A neutral P-on-Ga antisite defect (P_{Ga}) (site 4 of 5) in InGa5P6 (P3m1, trigonal) (36-atom cell, from the pure elements) was studied in PET-OMat-S+D3(BJ) (machine-learned potential), where its formation energy E_f equals 2.51 eV.
a NiCuAl(110) slab (I4mm, tetragonal) (12.3 Å film) was studied in DFT-LDA, where its N(E) within ~0.2 eV of EF equals 0.441 states/eV per atom.
a Mo2C(010) slab (Pbcn, orthorhombic) (6.1 Å film) was studied in DFT (PBE), where its average distance from each atom to its closest neighbor equals 2.075 Å, its height difference between the highest and lowest nuclei in the film equals 4.637 Å and its minimum interatomic distance equals 2.037 Å.
Within WC, a slab model of the (11-20) surface of AlBAs2 (about 9 Å thick ({110} on the underlying cubic axes), with Sb for the outermost As) is found to have an IP of 4.76 eV.
Within DFT-LDA, an atomically thin sheet of PbBrI (P3m1, trigonal) (3 layers) (remark: doubtful) is found to have an EA of 4.07 eV.
The (001) surface of Al (Fm-3m) (16.1 Å film) was studied in r2SCAN meta-GGA (remark: doubtful), where its N(E) within ~0.2 eV of EF equals 0.429 states/eV per atom.
Within DFT (PBE), a slab model of the (001) surface of RuCoSi2 (about 9 Å thick) is found to have a N(E) within ~0.2 eV of EF of 0.474 states/eV per atom.
Within DFT (PBEsol), KLiTaNbO6 (F-43m, cubic) (remark: doubtful: the cell and its end members may not have kept one structure) is found to have a K2TaNbO6–Li2TaNbO6 mixing energy (Fm-3m endmembers as reference) of 3.464 meV/atom.
The neutral P self-interstitial (P_{i}) in AlIn3P4 (P-43m, cubic) (32-atom cell) was studied in DFT (PBEsol), where its calculated energy gap between occupied and unoccupied states equals 0.031 eV.
Within DFT (PBEsol), a corundum V2O3(0001) slab (4.7 Å film) is found to have a work function of 3.25 eV. In experiments on V2O3 (R-3c), the work function is 4.9 eV (photoemission spectroscopy).
Sr replacing K (Sr_{K}) in bütschliite K2CaC2O6 (1 in 8) was studied in r2SCAN meta-GGA, where its net μ_spin per cell equals 1 μB and its largest local spin magnetic moment μ_spin equals 0.118 μB.
Within r2SCAN+rVV10, the (11-20) surface of InAl4P3As2 (R3m) (8.0 Å film) is found to have an EA of 4.18 eV.
Within DFT (PBEsol), the (100) surface of AlCu (C2/m) (3.8 Å film) is found to have a surface energy per unit area of 1.43 J/m^2.
Within DFT-LDA, a D022 TaAl3(100) slab (11.5 Å film) (remark: doubtful: it includes the strain energy of another functional's geometry) is found to have a surface energy per unit area of 2.22 J/m^2.
Within MACE-MPA-0 (machine-learned potential), a CoPd(001) slab (C2/m, monoclinic) (4.4 Å film) is found to have a surface energy per unit area of 1.67 J/m^2.
Within r2SCAN meta-GGA, Pt3Ni5Si8 (Cm, monoclinic) is found to have a N(E) within ~0.4 eV of EF of 0.294 states/eV per atom.